Computed values

Calculations on the reaction Rh(MeCp)(chd)* → Rh(cyclo[CH2CHCHCHCHCH])(MeCp)* + H* on Rh(100) (chd: 1,3-cyclohexadiene) with harmonic transition-state theory on r²SCAN+rVV10//rev-vdW-DF2 (remark: the same calculation in rev-vdW-DF2 missed its lab check on barriers; a bond is so stretched that an adsorbate may be little more than its pieces; a lower path, on which other bonds change too, may exist) yield a log10 of the reverse reaction rate per site in s⁻¹ at unit coverages and 300 °C of -24.1. Calculations on the reaction AlH3(N(CH3)3)* → AlH3* + N(CH3)3* on Al/Cu-terminated θ-CuAl2(101) with harmonic transition-state theory on optB88-vdW//rev-vdW-DF2 (remark: the same calculation in rev-vdW-DF2 missed its lab check on barriers; the barrier may be far too high, as the path may not begin at the reactant's lowest pose; it probably has a faster way to split) yield a log10 of the reverse reaction rate per site in s⁻¹ at unit coverages and 300 °C of 7.6 and a log10 of the reaction probability per incident gas molecule at 300 °C of -0.1.